First-principles data

Q: What does r²SCAN give for CaCu₅ (P6/mmm, no. 191)?
A: The mass per unit volume is 6.72 g/cm^3, the E_hull (compound itself excluded from the hull) is -30 meV/atom, the atomisation energy per atom is 3.71 eV atom⁻¹ and the DOS(EF) is 0.38 per eV per atom.

Task: estimate the r²SCAN result for Rh₃Si₄ (Pnma, no. 62).
Answer: mass per unit volume 7.04 g/cm^3, E_hull (compound itself excluded from the hull) -3 meV/atom, atomisation energy per atom 5.74 eV atom⁻¹ and DOS(EF) 0.12 per eV per atom
Experimentally, it has a density of 7.1 g/cm³ (Rh3Si4 type).

Task: estimate the r²SCAN result for Ir₁₆Si₁₅As (Cm, no. 8).
Answer: mass per unit volume 12.96 g/cm^3, E_hull (compound itself excluded from the hull) 15 meV/atom, atomisation energy per atom 6.54 eV atom⁻¹ and DOS(EF) 0.37 per eV per atom

Task: estimate the r²SCAN result for Pr3MgIn2 (P-3m1).
Answer: mass per unit volume 6.28 g/cm^3, E_hull (compound itself excluded from the hull) 19 meV/atom and DOS(EF) 0.64 per eV per atom

Q: What does r²SCAN+rVV10 give for Ca₂Sb₂S₅ (P2₁/c, no. 14)?
A: The mass per unit volume is 3.56 g/cm^3, the E_hull (compound itself excluded from the hull) is 1 meV/atom and the atomisation energy per atom is 4.10 eV atom⁻¹.
As measured, it has a density of 3.52 g/cm³ (X-ray density, X-ray diffraction).

Task: estimate the r²SCAN result for Cu₂CdGeTeS₃ (Cm, no. 8).
Answer: mass per unit volume 5.11 g/cm^3, E_hull (compound itself excluded from the hull) 41 meV/atom and atomisation energy per atom 3.40 eV atom⁻¹

Task: estimate the optB86b-vdW result for (SeClF₅)(SeF₆)₁₁ (P1, no. 1).
Answer: mass per unit volume 3.24 g/cm^3 and E_hull (compound itself excluded from the hull) 9 meV/atom

Q: What does r²SCAN give for La₅IrSe₄ (I4/mmm, no. 139)?
A: The mass per unit volume is 7.06 g/cm^3, the E_hull (compound itself excluded from the hull) is 24 meV/atom, the atomisation energy per atom is 5.65 eV atom⁻¹ and the DOS(EF) is 0.59 per eV per atom.

Q: What does r²SCAN give for TiTaRe2 (Fm-3m)?
A: The mass per unit volume is 16.00 g/cm^3, the E_hull (compound itself excluded from the hull) is -8 meV/atom, the atomisation energy per atom is 7.44 eV atom⁻¹ and the DOS(EF) is 0.49 per eV per atom.

Task: estimate the r²SCAN+rVV10 result for YMg₆Zr (P4/mmm, no. 123).
Answer: mass per unit volume 2.88 g/cm^3, E_hull (compound itself excluded from the hull) 22 meV/atom, atomisation energy per atom 2.68 eV atom⁻¹ and DOS(EF) 0.23 per eV per atom

Q: What does r²SCAN give for MgGa₂SnN₄ (Pmn2₁, no. 31)?
A: The mass per unit volume is 5.58 g/cm^3, the E_hull (compound itself excluded from the hull) is 20 meV/atom and the atomisation energy per atom is 4.26 eV atom⁻¹.

Q: What does r²SCAN give for BaY₂PtO₅ (P4/mbm, no. 127)?
A: The mass per unit volume is 7.78 g/cm^3, the E_hull (compound itself excluded from the hull) is 8 meV/atom and the atomisation energy per atom is 6.31 eV atom⁻¹.

Task: estimate the r²SCAN result for BiTiRuO₆ (P312, no. 149).
Answer: mass per unit volume 6.63 g/cm^3, E_hull (compound itself excluded from the hull) -3 meV/atom and atomisation energy per atom 5.27 eV atom⁻¹

Q: What does r²SCAN give for Ba₈Sr₇Rh(O₂)₁₆ (P1, no. 1)?
A: The mass per unit volume is 5.14 g/cm^3, the E_hull (compound itself excluded from the hull) is 89 meV/atom and the atomisation energy per atom is 4.55 eV atom⁻¹.

Q: What does r²SCAN+rVV10 give for strontium dialuminate (C2/c, no. 15)?
A: The mass per unit volume is 3.28 g/cm^3, the E_hull (compound itself excluded from the hull) is 30 meV/atom and the atomisation energy per atom is 6.42 eV atom⁻¹.
Experiment gives SrAl4O7 (β, orthorhombic, Cmme) a density of 4.84 g/cm³ (single crystal, X-ray density, phase prepared at high pressure).

Task: estimate the r²SCAN+U result for Ac₃CoO₆ (Cmc2₁, no. 36).
Answer: mass per unit volume 7.97 g/cm^3 and E_hull (compound itself excluded from the hull) 22 meV/atom